Computed values

HSE06 on r2SCAN geometries run on InGaZnO4 with an amorphous structure, Zn atom (bonded to 4 O at 1.95 to 2.10 Å), undefected host, quenched structure no. 2 (remark: such values missed their lab check; a learned potential made the glass) finished: quadrupole coupling C_Q of ⁶⁷Zn = 20.5 MHz
PBEsol ΔSCF on r2SCAN+rVV10 geometries run on α-cristobalite SiO2(101) with 4.9 single silanols per nm², C atom (in C7H10HfN; bonded to 3 H and N) of the adsorbed product of the step O-Hf(C5H5)(NMe2)2* → O-Hf(C5H5)(NMeCH2)* + HNMe2 (earlier: HfCp(NMe2)3 binds at O-H and loses NMe2 as HNMe2), coverage 0.61 per nm² (remark: not checked against measurements; the product may have lower forms) finished: core-level C 1s binding-energy shift (relative to C bonded to 3 H and N in gaseous HfCp(NMe2)3) = -0.36 eV
r2SCAN+rVV10 run on WCp2H2 adsorbed on hydroxylated α-Al2O3(0001), with 15.3 bridging OH per nm², molecular adsorption, coverage 0.73 nm⁻² finished: net Bader charge on the adsorbate = 0.04 e, vacuum level shift on adsorption = -0.21 eV
transition-state theory on r2SCAN+rVV10 run on H-covered Si(001)-2×1, strained by +3.0% in its plane, reaction SiH4(g) + H* → SiH3* + H2(g) (exchange with a surface group; the molecule's Si atom gives one of its own H atoms to the leaving group, and takes the surface's) at a surface Si atom, 2.51 nm² cell (remark: not checked against measurements) finished: log10 of the rate of crossing the barrier in s⁻¹ (from the gas at 1 Torr, per free site, 400 °C) = -11.2, log10 of the rate of crossing the barrier in s⁻¹ (from the gas at 1 Torr, per free site, 600 °C) = -7.5, log10 of the rate of crossing the barrier in s⁻¹ (from the gas at 1 Torr, per free site, 800 °C) = -5.1, log10 of the rate of crossing the barrier in s⁻¹ (from the gas at 1 Torr, per free site, 1000 °C) = -3.4
harmonic transition-state theory on r2SCAN+rVV10//rev-vdW-DF2 run on the reaction CHCCHCCH* → CHCCHCC* + H* on Ru(0001) (remark: the same calculation in rev-vdW-DF2 missed its lab check on barriers) finished: log10 of the forward rate constant in s⁻¹ (200 °C) = 5.3, log10 of the forward rate constant in s⁻¹ (300 °C) = 6.7, log10 of the forward rate constant in s⁻¹ (400 °C) = 7.7, log10 of the backward rate constant in s⁻¹ (300 °C, per site at unit coverages) = 6.0
RPBE//rev-vdW-DF2 run on elementary step CHCHCH* → C2H2* + CH* on Si-terminated RhSi(011) in the MnP structure (b < a < c setting) (remark: not checked against measurements) finished: reaction energy (each species adsorbed separately) = 1.23 eV
transition-state theory on r2SCAN+rVV10 run on clean Cu(111) surface, reaction C2H3O2* → CH3* + CO2 at a full inhibitor layer of acetic acid (bound by AcOH → C2H3O2* + ½ H2; 6.7 per nm²), slab cell with a surface area of 1.48 nm² (remark: this method missed its lab check on layers' densities and losses; a surface atom is also pulled from its site; with estimated vibrations) finished: Arrhenius activation energy of the forward reaction (250 °C) = 2.65 eV, log10 of the prefactor of the forward reaction in s⁻¹ (250 °C) = 13.2, log10 of the rate constant of the forward reaction in s⁻¹ (250 °C) = -12.3, log10 of the reverse rate constant in s⁻¹ (250 °C) = 12.3
B3LYP-D4/C-PCM run on second intermediate in the aqueous cleavage of the Si-O bond of Si(OH)2-O in the ring Si(OH)2O(SiH2O)4 (a cluster model of SiO2) by acid hydrolysis with H3O⁺, 3 further explicit waters, etchant at 1 mol/L, associative path; at this point: adduct finished: Si-O distance (bond to the leaving group) = 1.917 Å
HSE06 (relaxed in HSE06) run on O interstitial in 2:1:1 (In:Ga:Zn) amorphous In-Ga-Zn oxide, at a site where it rests at charge 0 as a peroxide ion, with O bonded to In at 2.25 Å, In at 2.30 Å, In at 2.63 Å, and O bonded to In at 2.18 Å, In at 2.29 Å, In at 2.30 Å (remark: a learned potential made the glass; not checked against measurements, and a related check on crystals missed; the RPA puts such levels lower in energy; one site in one model; includes a lasting rearrangement of the glass) finished: transition level below conduction band (0/-2) = 1.06 eV
scalar-relativistic CCSD(T) run on two-atom system of uncharged S and Hg in free space, ΔE = E_pair − ΣE_atom, lowest electronic state identified (remark: not checked against measurements) finished: interaction energy (1.8 Å apart) = 2.743 eV, interaction energy (2 Å apart) = 0.374 eV, interaction energy (2.2 Å apart) = -0.261 eV, interaction energy (2.4 Å apart) = -0.183 eV
transition-state theory on ωB97M-V//r2SCAN+rVV10 run on a-HfO2 with a surface OH coverage of 6.7 per nm², reaction C4H10N* + H* → BuNH2 at a full inhibitor layer of butylamine (bound by BuNH2 + OH* → C4H10N* + H2O; 4.2 per nm²), slab cell with a surface area of 1.19 nm² (remark: r2SCAN+rVV10 missed its lab check on layers' densities and losses; one patch of a glass that a learned potential made) finished: log10 of the net rate per site in s⁻¹, ignoring competing reactions (150 °C) = 3.8, log10 of the net rate per site in s⁻¹, ignoring competing reactions (250 °C) = 5.6, log10 of the net rate per site in s⁻¹, ignoring competing reactions (350 °C) = 6.7, log10 of the net rate per site in s⁻¹, ignoring competing reactions (450 °C) = 7.5
r²SCAN run on 4H-SiC, Si–C defect pair (Si_C–C_i), 4H structure, charge state 0, at the carbon site coordinated by 4 silicon atoms at 1.89 Å (remark: such values missed their lab check; the frozen core may make Si's shifts 10 to 20% too large) finished: initial-state Si 2p binding-energy shift from the perfect crystal (one atom 3.5 Å from the defect's centre) = -0.28 eV, initial-state Si 2p binding-energy shift from the perfect crystal (one atom 3.6 Å from the defect's centre) = -0.32 eV, initial-state Si 2p binding-energy shift from the perfect crystal (one atom 4.2 Å from the defect's centre) = -0.30 eV
transition-state theory on r2SCAN+rVV10 run on amorphous Si3N4 with 4.3 NH2 and 4.3 NH per nm², carrying the product of N-H* + Ru(C6H6)(chd) → N-Ru(C6H6)(chd·H)*, reaction Ru(C6H6)(chd·H)* + H2 → Ru(chd·H)(H2)* + C6H6 (with the co-reactant's H-H bond parted), cell footprint 1.16 nm², gas pressure set to 10 Pa (remark: not checked against measurements; a lower path may exist; its edge-sharing tetrahedra may be unusually reactive; one patch of a glass that a learned potential made; the precursor's own reaction is doubtful; the slab has a lower form) finished: log10 of the net rate per site in s⁻¹, ignoring competing reactions (150 °C) = -1.3, log10 of the net rate per site in s⁻¹, ignoring competing reactions (250 °C) = -0.4, log10 of the net rate per site in s⁻¹, ignoring competing reactions (350 °C) = 0.2, log10 of the net rate per site in s⁻¹, ignoring competing reactions (450 °C) = 0.6
HSE06 on r2SCAN+rVV10 geometries run on Pca2_1 Hf0.5Zr0.5O2 (111) slab in vacuum (3 cation layers), polar axis c, Hf and Zr in alternate planes, in-plane lattice relaxed, with areas as cut, bare (remark: not checked against measurements) finished: energy of the crystal that it was cut from relative to the bulk monoclinic (P21/c) phase = 66.5 meV per cation, vacuum level at the polarization's positive face minus that at its negative face = -1.28 eV
B3LYP-D4/C-PCM run on first intermediate in the aqueous cleavage of the Si-O bond of Si(OH)3-OPO(OH)2 (a cluster model of phosphosilicate glass) by water (helped by H3PO4), 3 further explicit waters, etchant at 1 mol/L, associative path; at this point: adduct finished: Si-O distance (bond to the leaving group) = 1.697 Å
r²SCAN run on cubic CdTe (F-43m, no. 216), chlorine interstitial at the Cd-core 30-degree Shockley partial, Burgers vector 1/6⟨112⟩, line along ⟨110⟩, glide plane (111), core structure: glide set, unreconstructed, one defect per 18.5 Å of line finished: distance from Cl to its nearest atom (at the core, charge -1) = 2.59 Å, Löwdin charge of Cl (at the core, charge -1) = -0.72 e, distance of its best site from the core's centre (charge -1) = 1.4 Å, excess Voronoi volume of its best site in the clean core (charge -1) = 7.1 %
optB88-vdW//rev-vdW-DF2 run on BCl/Mo(110) (remark: the same calculation in rev-vdW-DF2 missed its lab check) finished: formation energy (against BH3(g), HCl(g) and H2(g)) = -2.33 eV
ωB97X-D3(BJ) run on gaseous HfO2⁻, doublet, anion of: hafnium dioxide finished: Hirshfeld charge on the Hf atom = 0.28 e, Hirshfeld charge on each O atom = -0.64 e, Hirshfeld spin population on the Hf atom = 0.99, Hirshfeld spin population on each O atom = 0.01